Formula & Space group & Case & Functional & Remark & Result \\
\hline
O2Te & C2/c & +3% shear, axes [100] and [010] & HSE06+BSE & doubtful: the k-points may have missed a band edge, or a crossing of bands & binding energy of the lowest direct exciton 0.877 eV \\
M-type LuTaO4 & C2/c & - & HSE06+BSE & doubtful & binding energy of the lowest direct exciton 0.813 eV; energy of the lowest bright exciton 5.300 eV; refractive index at 589 nm with excitons 2.187 \\